First-principles data

CdCuGe2O4 (space group P4mm)
functional: rev-vdW-DF2
volume: 13.0 Å³/atom